{"formula": "BaZn", "sg": "P63/mmc", "case": "(11-20) surface, film thickness 11.5 Å", "xc": "r2SCAN meta-GGA", "work function [eV]": 2.58}